When MgMoN2 [P3m1] (P3m1 order with 25% unlike pairs) is calculated with LDA, the density of states N(E) averaged over approximately E_F ± 0.4 eV is 0.304 states/eV per atom.
When B2 cobalt monosilicide (alternating spin-up and spin-down (111) planes) is calculated with r²SCAN, the density of states N(E) averaged over approximately E_F ± 0.4 eV is 0.877 states/eV per atom and the largest local spin magnetic moment μ_spin is 0.001 μ_B.
When FeCoMn [Pnma] (-1% uniaxial strain along [010]) is calculated with TM, the density of states N(E) averaged over approximately E_F ± 0.4 eV is 1.209 states/eV per atom.
We ran HSE on intermetallic Mg2OsGa3 [R-3m, no. 166] and found that its density of states N(E) averaged over approximately E_F ± 0.4 eV is 0.308 states/eV per atom.
When strontium copper oxide (SrCu3O4) [Pm-3n, no. 223] is calculated with r²SCAN, the density of states N(E) averaged over approximately E_F ± 0.4 eV is 0.409 states/eV per atom.
We ran AM05 on intermetallic Mg5Co6Al [Immm, no. 71] and found that its density of states N(E) averaged over approximately E_F ± 0.4 eV is 1.019 states/eV per atom and its spin polarization around the Fermi energy is -58.86 %.
We ran rVV10 on Mo2Pt2Se5Te3 [P3m1, no. 156] and found that its density of states N(E) averaged over approximately E_F ± 0.4 eV is 0.592 states/eV per atom.
When NbW3Se6Te2 [P-6m2] (+1.6% uniaxial strain along [1-100]) is calculated with r2SCAN+rVV10, the density of states N(E) averaged over approximately E_F ± 0.4 eV is 0.248 states/eV per atom.
When titanium molybdenum germanide (TiMoGe) [Pnma, no. 62] (+2% [010] uniaxial strain, lateral dimensions fixed) is calculated with GGA-PBEsol, the density of states N(E) averaged over approximately E_F ± 0.4 eV is 0.557 states/eV per atom, the strain energy is 4.412 meV atom⁻¹ and the axial stress under uniaxial loading (tensile positive) is 4.755 GPa.
We ran r²SCAN on intermetallic Fe5PdNi6 [Cmmm, no. 65] (-4.5% [100] uniaxial strain) and found that its density of states N(E) averaged over approximately E_F ± 0.4 eV is 0.646 states/eV per atom, its spin polarization around the Fermi energy is -57.57 % and its largest local spin magnetic moment μ_spin is 3.002 μ_B.
When intermetallic MnRu4Pb3 [I4/mmm, no. 139] is calculated with optB88-vdW, the density of states N(E) averaged over approximately E_F ± 0.4 eV is 0.682 states/eV per atom and the largest local spin magnetic moment μ_spin is 3.431 μ_B.
We ran LDA on CoPt2Ni8 [C2/m] (+1% biaxial strain in the (010) plane) and found that its density of states N(E) averaged over approximately E_F ± 0.4 eV is 1.504 states/eV per atom, its spin polarization around the Fermi energy is -49.94 % and its largest local spin magnetic moment μ_spin is 1.776 μ_B.
When Zr4Ir4Si3Ge [Pm, no. 6] (-3% [100] uniaxial strain) is calculated with r²SCAN, the density of states N(E) averaged over approximately E_F ± 0.4 eV is 0.517 states/eV per atom, the strain energy is 12.52 meV atom⁻¹ and the axial stress under uniaxial loading (tensile positive) is -8.201 GPa.
We ran GGA-PBEsol on intermetallic Cu5AuAgIn5 [Cm, no. 8] and found that its density of states N(E) averaged over approximately E_F ± 0.4 eV is 0.274 states/eV per atom.
When intermetallic Nb15Co [Cmmm, no. 65] (+0.8% [010] uniaxial strain) is calculated with GGA-PBEsol, the density of states N(E) averaged over approximately E_F ± 0.4 eV is 1.158 states/eV per atom, the strain energy is 0.359 meV atom⁻¹ and the axial stress under uniaxial loading (tensile positive) is 0.842 GPa.
When InAl7N2Sb6 [Pmm2, no. 25] is calculated with LDA, the density of states N(E) averaged over approximately E_F ± 0.4 eV is 0.281 states/eV per atom.